{"formula": "Si(111) with a full monolayer of Cl in on-top sites", "case": "band of the Si-Cl stretch of Cl bonded to Si (one mode per cell), 1.2 nm² cell", "xc": "DFT-PBEsol", "harmonic wavenumber [cm-1]": 572}
{"formula": "elementary step SiHN(CH2CH(CH3)(O))(CH3)2* → SiN(CH2CH(CH3)(O))(CH3)2* + H* on the (111) surface of nickel", "xc": "rev-vdW-DF2", "remark": "not checked against measurements", "reaction energy (each species adsorbed separately) [eV]": -0.26}
{"formula": "reaction Ta(CH3C(CH2)(CH3)N)(N(CH3)2)3* → Ta(N(CH3)2)3* + CH3C(CH2)(CH3)N* on N-terminated ε-TaN(10-11)", "xc": "harmonic transition-state theory on RPBE//rev-vdW-DF2", "log10 of the forward rate constant in s⁻¹ (200 °C)": -6.5, "log10 of the forward rate constant in s⁻¹ (300 °C)": -3.1, "log10 of the forward rate constant in s⁻¹ (400 °C)": -0.7, "log10 of the backward rate constant in s⁻¹ (300 °C, per site at unit coverages)": -13.6}
{"formula": "the reaction Si2Cl6* → 2 SiCl3* on Si-terminated IrSi(011) (axes b < a < c) precovered with 3.8 PF3 per nm²", "case": "1.57 nm² cell", "xc": "harmonic transition-state theory on optB88-vdW//rev-vdW-DF2", "remark": "the same calculation in rev-vdW-DF2 missed its lab check on clean surfaces' barriers; only an estimate, as no saddle converged; may be too fast, as any rise to the separated fragments isn't counted", "log10 of the forward rate constant in s⁻¹ (200 °C)": -11.5, "log10 of the forward rate constant in s⁻¹ (300 °C)": -7.5, "log10 of the forward rate constant in s⁻¹ (400 °C)": -4.6, "log10 of the reaction probability per collision from the gas (300 °C, if the layer doesn't block it)": -18.2}
{"formula": "BH3* + I* → BH2* + HI* on Mo(321) (6.3 I/nm² precoverage)", "case": "1.11 nm² cell", "xc": "harmonic transition-state theory on r2SCAN+rVV10//rev-vdW-DF2", "remark": "the same calculation in rev-vdW-DF2 missed its lab check on clean surfaces' barriers; the barrier may be too high, as the path starts above the reactants' lowest state; the layer rearranges into a higher form than its reference, and a lower one may exist", "log10 of the forward rate constant in s⁻¹ (200 °C, per site at unit coverages)": -11.0, "log10 of the forward rate constant in s⁻¹ (300 °C, per site at unit coverages)": -6.7, "log10 of the forward rate constant in s⁻¹ (400 °C, per site at unit coverages)": -3.7}
{"formula": "amorphous In-Ga-Zn-O (In:Ga:Zn = 4:1:1)", "case": "In atom (neighbours O at 2.07, 2.14, 2.14, 2.17 and 2.26 Å; nearest metal In at 3.25 Å; 2.89 Å from the defect) at interstitial H (charge +1; as a hydroxyl; nearest metals Ga at 2.7 Å, In at 2.7 Å, In at 2.8 Å, In at 2.9 Å and In at 3.0 Å)", "xc": "LAK on r2SCAN geometries", "remark": "such values missed their lab check, which had only other elements; a learned potential made the glass; includes a lasting rearrangement of the glass", "quadrupole coupling C_Q of ¹¹⁵In [MHz]": -253, "field-gradient asymmetry η": 0.82}
{"formula": "amorphous In-Ga-Zn-O (In:Ga:Zn = 1:4:1)", "case": "O atom (bonded to 2 Ga and 1 Zn; 3.33 Å from the defect) at an O vacancy (charge +2; the missing O was bonded to 3 Ga; nearest metals Ga at 2.3 Å, Ga at 2.3 Å, Ga at 2.9 Å, Zn at 3.0 Å and Ga at 3.0 Å)", "xc": "HSE06 on r2SCAN geometries", "remark": "such values missed their lab check; a learned potential made the glass; includes a lasting rearrangement of the glass", "quadrupole coupling C_Q of ¹⁷O [MHz]": 6.86}
{"formula": "hydroxylated hexagonal La2O3(0001), with 10.0 OH per nm²", "case": "reaction O-H* + O-Zr(C5H5)(NMe2)2* → (O)2Zr(C5H5)(NMe2)* + HNMe2 (later ligand exchange; following O-H* + ZrCp(NMe2)3 → O-Zr(C5H5)(NMe2)2* + HNMe2; the grafted Zr is bonded to one O and one OH of the surface), 1.20 nm² cell", "xc": "r2SCAN+rVV10", "remark": "not checked against measurements; may be largely strain; other bonds change too", "reaction energy (to the separated products) [eV]": 0.46, "reaction energy (to the adsorbed products, before desorption) [eV]": -0.25, "desorption energy of the gaseous product [eV]": 0.71}
{"formula": "3C-SiC", "sg": "F-43m", "case": "carbon-carbon pair (CSi–CSi), in its lowest form at each charge", "xc": "DFT-HSE06", "remark": "not checked against measurements", "transition level above the valence band top at a hydrostatic volume change of +1.5% (+2/+1) [eV]": 0.206, "transition level above the valence band top at +2% biaxial strain in the (001) plane in the most favourable orientation (+2/+1) [eV]": 0.075, "transition level above the valence band top at -1% strain under uniaxial stress along [110] in the most favourable orientation (+2/+1) [eV]": 0.114, "transition level above the valence band top at +1% strain under uniaxial stress along [110] in the most favourable orientation (+2/+1) [eV]": 0.176}
{"formula": "rutile TiO2 with 1 Mg for Ti and 2 Sb for Ti in 16 formula units", "case": "lowest arrangement found, stress-free, space group Fmm2, the ideal rutile cell's axes a ≤ b", "xc": "DFT (LDA)", "remark": "not checked against measurements; the rutile cell can't hold a distortion that may lower it; functionals disagree on whether it's polar; undoped rutile TiO2 comes out much too soft; includes local shifts around the defects", "mean polar displacement of Ti along a [Å]": 0.000, "mean polar displacement of Ti along b [Å]": 0.000, "mean polar displacement of Ti along c [Å]": 0.003, "ionic polarization from formal charges [μC/cm²]": 0.5}
{"formula": "ordered Ga0.875Al0.125As", "sg": "F-43m", "case": "zirconium at the gallium position (ZrGa), an ordered alloy, on the 24g site with 4 As neighbours at a mean 2.46 Å", "xc": "DFT-HSE06", "remark": "this method missed its lab check on levels", "zero phonon line (hole capture at charge 0) [eV]": 1.08, "relaxation energy (hole capture at charge 0) [eV]": 0.08, "emission peak if radiative (hole capture at charge 0) [eV]": 1.00, "emission width at 300 K (hole capture at charge 0) [eV]": 0.15}
{"formula": "KTaO3", "sg": "Pm-3m", "case": "cubic perovskite structure, in tension along [111], other stresses relaxed", "xc": "DFT-PBEsol", "remark": "past the first instability in r2SCAN", "true tensile stress (at 30% tensile strain) [GPa]": 60.2, "true tensile stress (at 32.5% tensile strain) [GPa]": 63.3, "true tensile stress (at 35% tensile strain) [GPa]": 66.0, "true tensile stress (at 37.5% tensile strain) [GPa]": 68.3, "true tensile stress (at 40% tensile strain) [GPa]": 70.0, "true tensile stress (at 42.5% tensile strain) [GPa]": 71.3}
{"formula": "GaSb (F-43m) with O on 3.12% of the Sb sites (5.5×10²⁰ cm⁻³)", "case": "periodic array of neutral dopants, at the undoped r2SCAN+rVV10 lattice, site symmetry 3m, no spin-orbit coupling", "xc": "TASK on r2SCAN geometries", "remark": "not checked against measurements; another form is close in energy, and other methods may prefer it; its carriers are neither clearly free nor bound; the conduction band edge is ill-defined", "shift on doping of the lowest level into which the conduction band edge splits [eV]": -0.938, "spectral weight of the lowest level into which the conduction band edge splits [%]": 33, "shift on doping of the second-lowest level into which the conduction band edge splits [eV]": 0.105, "spectral weight of the second-lowest level into which the conduction band edge splits [%]": 37, "shift on doping of the third-lowest level into which the conduction band edge splits [eV]": 0.170, "spectral weight of the third-lowest level into which the conduction band edge splits [%]": 13}
{"formula": "clean iridium (111) surface", "case": "ordered monolayer of the alkyne C6H10 (R-C≡CH → RCC* + ½ H2, R = butyl), 3.93 molecules per nm², 1 per cell", "xc": "rev-vdW-DF2", "number of gauche bonds in the tails [per cell]": 0, "mean number of bonds to the surface [per molecule]": 5, "mean bond length from the molecule's C to the surface's Ir [Å]": 2.15}
{"formula": "cubic Y2O3", "sg": "Ia-3", "case": "F on O's site next to Zr on Y's site, charge -1, spin 1/2, on the Y site with 6 O at a mean 2.28 Å, about C1 symmetry, nucleus: F with 3 Y at 2.27 to 2.38 Å, part of the defect, 2.31 Å from the atom with the most spin", "xc": "r2SCAN on HSE06 geometries", "remark": "in a test radical the isotropic part was over 25% off the all-electron value", "isotropic ¹⁹F hyperfine coupling a [MHz]": 13.3, "axial ¹⁹F hyperfine coupling b (A∥ = a + 2b) [MHz]": 2.57}
{"formula": "amorphous InGaO_x (In/Ga = 1/1)", "case": "In atom (bonded to 6 O; 2.74 Å from the defect) at interstitial H (charge +1; as a hydroxyl; nearest metals Ga at 2.4 Å, Ga at 2.5 Å, In at 2.6 Å, In at 2.6 Å and In at 2.7 Å)", "xc": "LAK on r2SCAN geometries", "remark": "such values missed their lab check, which had only other elements; a learned potential made the glass", "quadrupole coupling C_Q of ¹¹⁵In [MHz]": -267}